DFT results

Formula; System; Method; Remark; Result
NH2/NH-terminated β-Si3N4(10-10) with 4.5 NH2 nm⁻² and 4.5 NH nm⁻²; "N atom (bonded to 2 C and Hf; one of 4 alike) of intact adsorbed Hf(NMe2)4, coverage 0.76 per nm²"; r²SCAN ΔSCF on r²SCAN+rVV10 geometries; its lab check passed, but had no case like this; "BE(N 1s) relative to E_vac of the surface prior to adsorption (single-line experimental calibration) 400.87 eV; N 1s CLS relative to the substrate component -0.48 eV; N 1s initial-state shift vs. the substrate line -0.81 eV; final-state relaxation term in BE(N 1s) − BE(substrate N 1s) 0.33 eV"
bare monoclinic HfO2(-111); "N atom (bonded to 2 C and Zr, and to Hf of the surface; N-C 1.46 to 1.48 Å, N-Zr 2.37 Å, N-surface Hf 2.37 Å) of intact adsorbed ZrCp(NMe2)3, coverage 0.76 per nm²"; HSE06 ΔSCF on r²SCAN+rVV10 geometries; its lab check passed, but had no case like this; BE(N 1s) relative to E_vac of the surface prior to adsorption (single-line experimental calibration) 403.28 eV
F-covered Si(100)-p(2×1) with all dimers doubly occupied (one F per dimer Si); "N atom (bonded to 2 C and Zr; one of 2 alike) of intact adsorbed ZrCp(NMe2)3, coverage 0.85 per nm²"; HSE06 ΔSCF on r²SCAN+rVV10 geometries; "its lab check passed, but had no case like this; at best metastable, as a reacted form is lower"; BE(N 1s) relative to E_vac of the surface prior to adsorption (single-line experimental calibration) 403.45 eV